Simulation summary

crystal & symmetry & method & result \\
\hline
Mg2CdZnTe2Se2 & Pmm2 & r²SCAN & direction-averaged hole mass mh (harmonic mean) 0.388 m₀; highest Γ-point phonon frequency of the simulation cell 274.1 cm-1; Mg2CdZnTe4–Mg2CdZnSe4 mixing energy (Pmm2 endmembers as reference) 21.03 meV atom⁻¹ \\
CuGaSiSe4 & I-4 & r²SCAN+D3(BJ) & direction-averaged hole mass mh (harmonic mean) 0.463 m₀ \\